formula; symmetry; case; functional; density of states within about 0.2 eV of the Fermi level [states/eV per atom]; spin polarisation near the Fermi level [%]; largest spin moment on one atom [μB]
hexagonal Fe6AlGe; P-6m2; spins alternating (0001) planes; HISS; 0.266; 9.59; 2.865